DFT-r2SCAN gives Ti8Ru5Ir in P1 a mean Ru–neighbor distance (8 nearest neighbors) of 2.666 Å.